First-principles data

* HgPdTl$_{2}$I$_{6}$ in C2/m: HSE06 hybrid DFT computed E$_{gap}$ 2.0 eV